DFT results

## Ga5InSb6 (P3m1), (10-10) in-plane biaxial strain of -2%
DFT (PBEsol) results
remark: without LO-TO splitting
top zone-centre optical mode: 223 1/cm

## Al2Pd3 (I4/mmm)
PET-OMat-S (machine-learned potential) results
remark: without LO-TO splitting
top zone-centre optical mode: 291 1/cm